{"formula": "CsAl3S5", "sg": "#14", "xc": "r2SCAN+rVV10", "mean Bader charge (Cs) [e]": 0.85, "mean Bader charge (Al) [e]": 2.35, "mean Bader charge (S) [e]": -1.58}
{"formula": "LiEu2(CN2)Br3", "sg": "#227", "xc": "r2SCAN meta-GGA", "volume [Å³ per atom]": 21.2}